At the DFT-PBEsol level, tetragonal Al2F9Ga (P4/mmm, No. 123) ([110] axis strained uniaxially by -1%) shows a strain averaged over the two transverse directions of 0.332 %. According to PBE+D3(BJ), tetragonal Cd3Se4Zn (I-42m, No. 121) ([110] axis strained uniaxially by -1.6%) has a strain averaged over the two transverse directions of 0.747 %.